Computed values

With r2SCAN, we obtain for Zn-on-Si substitutional defect near the amorphous SiO2/amorphous InGaZnO4 heterointerface (2.1 Å into the amorphous SiO2 from interface 2, at a site bonded to 4 O) (remark: one site in one model; includes a wider rearrangement of the stack; involves a charge at which the stack's own anions bond to each other; not converged with the cell's size; the same calculation in HSE06 missed its lab check) a trap energy ET − EV for the 0/-2 transition, with respect to the a-InGaZnO4 valence band of 0.94 eV.